We ran PBEsol+DMFT on NbMoSe4 (space group R3m) (1/1 superlattice) and found that its long-time d-shell moment in the paramagnet (maximum over sites) is 0.246 Bohr magnetons, its max. instantaneous d moment is 1.768 Bohr magnetons and its mass enhancement m*/m is 1.153.